First-principles data

| compound | space group | system | method | remark | result |
|---|---|---|---|---|---|
| uncovered (111) face of iridium | - | band of the symmetric Ir-O stretch of OH bonded to two Ir (one mode per cell) at the reacting site before the step OH* → O* + H* (earlier: OH is adsorbed alone), cell covering 1.0 square nanometres | rev-vdW-DF2 | not checked against measurements | IIR per cell (E ⊥ surface) 5.3 km/mol |
| hydroxylated m-ZrO2(-111) at a bridging OH coverage of 4.5 nm⁻² | - | surface Zr atom (bonded to 7 O, and to O of the adsorbate; 1.2 Å below the adsorbate-free surface's top heavy atom) beside intact adsorbed CoCp(CO)2, at a coverage of 0.75/nm² | r²SCAN on r²SCAN+rVV10 geometries | less sure, as electrons probably drifted into a level that the hole pulls down | Bader charge on core-ionised Zr, counting the hole's positive charge 2.72 e |
| c-boron nitride | - | Mg incorporated on the B sublattice (Mg_B), charge +1, spin 1, about C3v symmetry, nucleus: N with 4 B at 1.55 to 1.57 Å, 2.37 Å from the atom with the most spin, mean of 3 alike | DFT-HSE06 | probably depends on the cell's size | ¹⁴N principal hyperfine coupling constant (smallest in magnitude) -0.01 MHz; principal component of A(¹⁴N) with the second-largest magnitude 0.04 MHz; largest-magnitude principal component of the nitrogen-14 hyperfine interaction 4.51 MHz; core contribution to A_iso(¹⁴N) -1.50 MHz |
| one Se atom on free-standing monolayer 1H-MoS2 with O in place of one S of the upper face | - | final site for approach from below | r²SCAN+rVV10 | - | z coordinate above the sheet's mid-plane -3.73 Å; AIM atomic charge q(Se) -0.02 e; magnetic moment on Se within the projector augmented-wave sphere 0.00 Bohr magnetons; minimum Se(guest)–S(sheet) distance 2.07 Å; maximum displacement of the membrane atoms 0.05 Å; net magnetic moment 0.00 Bohr magnetons |
| bare (010) face of beta-Ga2O3 | - | surface Ga atom (bonded to 4 O; level with the adsorbate-free surface's top heavy atom; one of 2 alike) beside intact adsorbed HCOOH, at a coverage of 0.73/nm² | PBEsol ΔSCF on r²SCAN+rVV10 geometries | its lab check passed, but had no case like this; the surface is metastable, as it has a lower form; at best metastable, as a reacted form is lower; a bond of the surface opens | Ga 2p3/2 BE shift from the substrate signal 0.11 eV |
| rutile tin dioxide | - | Y incorporated on the Sn sublattice (Y_Sn), charge +1, spin 1, about C2v symmetry, nucleus: Y with 6 O at 2.12 to 2.40 Å, part of the defect, 2.4 Å from the atom with the most spin | r²SCAN on HSE06 geometries | - | ∫(ρ↑ − ρ↓) dV over the atom's Voronoi cell -0.013 electrons |
| Si vacancy with added 4 H near the interface of pseudomorphic Si0.5Ge0.5 on Si(001) | - | Si side of interface 1, d = 3.4 Å | HISS | one site in one model; shallow levels aren't counted | lowest-energy charge state over the entire Si0.5Ge0.5 bandgap 0.00 e |
| AlN (aluminum nitride) | - | Sc–B complex (Sc_Al–B_Al), charge -1, spin 1/2, about C1 symmetry, nucleus: Al with 4 N at 1.88 to 1.90 Å, 5.31 Å from the atom with the most spin | r²SCAN on HSE06 geometries | the sign means little, as η is near 1 | e²qQ/h of ²⁷Al 2.06 MHz |
| a-InGaZnO4 (low density, 5.53 g/cc) | - | In atom (neighbours O at 2.03, 2.05, 2.22, 2.26, 2.27 and 2.60 Å; nearest metal Zn at 3.13 Å; 4.59 Å from the defect) at an O vacancy holding one H (charge 0; as H on metal; the missing O was bonded to 2 In and 1 Ga; nearest metals In at 1.7 Å, In at 2.1 Å, Ga at 2.9 Å, Zn at 3.0 Å and Ga at 3.1 Å) | DFT-r2SCAN | not checked against measurements; a learned potential made the glass; it may ionize in a larger cell; this method's Ga and In couplings were 30 to 70% too small in two measured radicals; the isotropic part lacks core polarization; this form is never the stable one in HSE06 | ¹¹⁵In isotropic hyperfine coupling constant 89.4 MHz; principal value of A(¹¹⁵In) with the smallest magnitude 88.7 MHz; principal value of A(¹¹⁵In) with the second-largest magnitude 89.1 MHz; strongest principal hyperfine coupling to the indium-115 nucleus 90.5 MHz |
| 2×1-reconstructed 3C-SiC(001) surface, otherwise fully H-terminated | - | reaction SiH2(g) → SiH2* (addition to dangling bonds; one Si atom bonds to the bare site) at a bare Si atom, co-adsorbed H on an adjacent Si, slab supercell with 1.52 nm² surface area per side | r²SCAN+rVV10 | not checked against measurements; a structure isn't fully relaxed | product energy referenced to the separated reactants -2.71 eV |
| gas-phase dissociative electron attachment e⁻ + ZrCl3(dmae) → ZrCl2(dmae)⁻ + Cl | - | dmae: 2-dimethylaminoethoxo | B2GP-PLYP-D3(BJ)//ωB97X-D3(BJ) | not checked against measurements | thermochemical threshold at 0 K 4.47 eV |
| amorphous In-Ga oxide (In:Ga = 2:1) | - | O atom (bonded to 2 In and 1 Ga at 1.85 to 2.16 Å), defect-free, quenched sample 7 | LAK on r²SCAN geometries | such values missed their lab check; a learned potential made the glass | ¹⁷O QCC (C_Q) 4.72 MHz |
| gas-phase dissociative ionization e⁻ + PH2(SMe) → PH2 + SMe⁺ (rearranged) + 2 e⁻ | - | - | ωB97M-V//ωB97X-D3(BJ) | not checked against measurements | thermochemical threshold at 0 K 10.61 eV |
| a-InGaO (In:Ga = 3:1) | - | O atom (bonded to 1 In and 2 Ga; to 2 In and 1 Ga without the defect; 2.46 Å from the defect) at an O vacancy with one H 3.7 Å away (charge -1; as H on metal; the missing O was bonded to 2 In and 1 Ga; the metals nearest to the vacant site are In at 2.0 Å, In at 2.0 Å, In at 3.4 Å, In at 3.4 Å and In at 3.5 Å) | DFT-r2SCAN | such values missed their lab check; a learned potential made the glass; metals trap two of the electrons, and in HSE06 such forms are almost never as stable as charge +1 | ¹⁷O QCC (C_Q) 5.55 MHz; electric-field-gradient (EFG) asymmetry η 0.29 |
| amorphous In-Ga-Zn oxide (In:Ga:Zn = 1:4:1) | - | Ga atom (bonded to 5 O; 3.52 Å from the defect) at an O vacancy (charge +2; the missing O was bonded to 1 In, 2 Ga and 1 Zn; nearest metals Ga at 1.9 Å, Zn at 2.2 Å, In at 2.3 Å, Ga at 2.4 Å and Ga at 3.5 Å) | DFT-r2SCAN | such values missed their lab check; a learned potential made the glass; includes a lasting rearrangement of the glass | ⁷¹Ga quadrupolar coupling constant C_Q 24.4 MHz; electric-field-gradient (EFG) asymmetry η 0.49 |
| an S vacancy with added 2 F near the interface of amorphous HfO2 on monolayer MoS2 | - | 1.5 Å into the monolayer MoS2 from interface 1 | r²SCAN+rVV10 | one site in one model; shallow levels aren't counted | charge state of lowest formation energy for EF at the MoS2 monolayer VBM 0.00 e; thermodynamically stable charge state q at EF = Ec of monolayer MoS2 -1 e |
| InP (indium phosphide) | - | Ni at an interstitial site (Ni_i), neutral charge state | r²SCAN + T-matrix | not checked against measurements | lowest resonance frequency in phonon scattering from the phase shifts, including broad resonances 1.4 THz |
| β-Si3N4(0001) covered with NH2 (6.0 nm⁻²) and NH (6.0 nm⁻²) | - | band of the antisymmetric Si-N stretch of N bonded to Hf and two Si (one mode per cell) at the reacting site after the step N-HfCl(NH2)2* + NH3 → N-Hf(NH2)3* + HCl (earlier: HfCl4 binds at N-H and loses Cl as HCl, then NH3 replaces the grafted group's Cl with NH2, releasing HCl (twice)), cell covering 1.5 square nanometres | rev-vdW-DF2 | such values missed their lab check in r2SCAN+rVV10; the product may have lower forms | harmonic vibrational wavenumber ν̃ 1022 cm⁻¹ |
| amorphous InGaZnO_x (In/Ga/Zn molar ratio 2/1/1) | - | In atom (bonded to 6 O; to 7 O without the defect; 2.25 Å from the defect) at an O vacancy (charge 0; the missing O was bonded to 3 In and 1 Zn; nearest metals In at 1.8 Å, Zn at 2.1 Å, In at 2.3 Å, In at 2.3 Å and Ga at 3.3 Å) | LAK on r²SCAN geometries | such values missed their lab check, which had only other elements; a learned potential made the glass; the sign means little, as η is near 1 | ¹¹⁵In nuclear quadrupole coupling constant (C_Q) 222 MHz |
| surface reaction SiH4_ad → SiH3_ad + H_ad on Si-terminated CoSi2(111) in the presence of 5.4 coadsorbed Co per nm² | - | 1.12 nm² of surface per periodic cell | rev-vdW-DF2 | not checked against measurements; an adsorbed state may be short-lived; it may split as it lands | reaction energy at infinite separation of the adsorbed species -0.97 eV |
| splitting of Si(CH3)(OH)2–OSiH3 (a cluster mimicking low-k organosilica) at the Si–O bond by F⁻ in water | - | with 2 extra explicit water molecules and 1 M etchant, via an associative route | LC-ωPBE-D3(BJ)/SMD//B3LYP-D4 | this method missed its lab check; the change with temperature is unreliable | log10 of the Eyring rate constant per bond (s⁻¹) at 80 °C and 1 M etchant 2.8 |
| cubic W (tungsten) | No. 223 | gallium impurity atoms dissolved | optB86b-vdW on r²SCAN geometries | the same calculation in r2SCAN missed its lab check on differences between solutes | Q_vac (equilibrium, from the most stable site) 6.12 eV |
| cubic RuTi | No. 221 | Nb incorporated on the Ti sublattice (Nb_Ti), chemical potentials bounded by the elemental phases or spontaneous vacancy formation, competing compounds not considered | DFT-r2SCAN | not checked against measurements | solution energy of Nb under Ru-rich conditions, relative to bulk Nb -0.66 eV; solution energy of Nb under Ti-rich conditions, relative to bulk Nb 1.03 eV |
| rock-salt CaO supercell with 1 of its 16 Ca atoms replaced by Be | - | relaxed to zero stress | DFT-PBEsol | not checked against measurements | formation energy from 0.937 CaO (rock salt) + 0.063 BeO (wurtzite) 115.9 meV per formula unit |
| a-GaZnO (Ga:Zn = 5:1) | - | O atom (neighbours Ga at 1.85 Å (which has 4 O), Ga at 1.87 Å (4 O), Zn at 2.00 Å (4 O); 2.5 Å from the defect) at an O vacancy holding one H (charge +1; as H on metal; the missing O was bonded to 2 Ga and 1 Zn; nearest metals Ga at 1.7 Å, Zn at 2.0 Å, Ga at 2.5 Å, Ga at 2.8 Å and Ga at 3.2 Å) | LAK on r²SCAN geometries | such values missed their lab check; a learned potential made the glass | ¹⁷O QCC (C_Q) 5.10 MHz; electric-field-gradient (EFG) asymmetry η 0.46 |
| gas-phase reaction of the precursor Rh(C2H4)2(acac) with the co-reactant SiH2Cl2, giving RhH(SiHCl2)(C2H4)2(acac) by oxidative addition | - | acac: acetylacetonate | transition-state theory with Eckart tunneling on ωB97M-V//ωB97X-D3(BJ) | this method missed its lab check on rates; may be far slower at low pressure | base-10 logarithm of the high-pressure-limit probability of reaction per collision at 100 °C -7.5; base-10 logarithm of the high-pressure-limit probability of reaction per collision at 200 °C -7.2; base-10 logarithm of the high-pressure-limit probability of reaction per collision at 300 °C -7.0; base-10 logarithm of the high-pressure-limit probability of reaction per collision at 400 °C -6.9 |
| InAlP2 | P-4m2 | interstitial Pd | DD-RSH-CAM | a lower state may be missing; less sure for a partly filled d or f shell; this method missed its lab check | (0/+1) thermodynamic transition level above the valence band edge 0.15 eV; (0/+1) thermodynamic transition level below the conduction band edge 2.23 eV |
| amorphous InGaZnO_x (In/Ga/Zn molar ratio 2/3/1) | - | O atom (neighbours Ga at 1.85 Å (which has 4 O), In at 2.09 Å (5 O), In at 2.14 Å (5 O)), defect-free, melt-quenched sample 7, broadened by 1 eV, energy scale aligned to the experimental peak of ZnO | r²SCAN with half a core hole | such values missed their lab check; a learned potential made the glass | 5th peak energy in O K-XANES (of 6 peaks) 543.6 eV; 6th peak energy in O K-XANES (of 6 peaks) 545.5 eV |
| yttrium-doped P6₃mc ZnO with 1.39% substitution on the zinc sublattice (5.9×10²⁰ dopant atoms/cm³) | - | periodically doped with neutral impurities, r2SCAN cell parameters from before doping, excluding SOC | LAK on r²SCAN geometries | not checked against measurements | cell volume times rms matrix element of the dopant potential between conduction states separated by 0.40 Å⁻¹ and lying 0.54 eV from the band edge 35 eV Å³ |
| amorphous Ga-Zn oxide (Ga:Zn = 2:1) | - | Ga atom (bonded to 4 O; 3.98 Å from the defect) at interstitial H (charge +1; as a hydroxyl; nearest metals Zn at 2.3 Å, Ga at 2.4 Å, Zn at 2.8 Å, Ga at 3.0 Å and Ga at 3.1 Å) | DFT-r2SCAN | such values missed their lab check; a learned potential made the glass | ⁷¹Ga quadrupolar coupling constant C_Q 14.7 MHz; electric-field-gradient (EFG) asymmetry η 0.41 |
| m-hafnium oxide | - | Te incorporated on the O sublattice (Te_O), charge +1, spin 1/2, on the O site with 3 Hf at a mean 2.08 Å, about C1 symmetry, nucleus: Hf with 6 O at 2.02 to 2.26 Å and 1 Te at 2.93 Å, 2.93 Å from the atom with the most spin | DFT-HSE06 | this charge is never the stable one; the isotropic part lacks core polarization | ¹⁷⁷Hf A-tensor eigenvalue of smallest magnitude 10.8 MHz; ¹⁷⁷Hf HFC principal value Aii (second largest in magnitude) 11.1 MHz; largest-magnitude principal value of the ¹⁷⁷Hf hyperfine tensor 16.3 MHz |
| ordered Hf0.5Zr0.5O2 | No. 7 | vacancy–Si complex (v_O–Si_Hf), O site, 2 Hf + 1 Zr neighbours at a mean 2.11 Å, net moment 0 μB at charge 0 and 1 μB at charge -1, metastable form at charge -1 | DFT-r2SCAN | it has rearranged away from the named sites; this method missed its lab check | (-1/0) thermodynamic transition level above the valence band edge 4.22 eV; (-1/0) thermodynamic transition level below the conduction band edge 0.25 eV |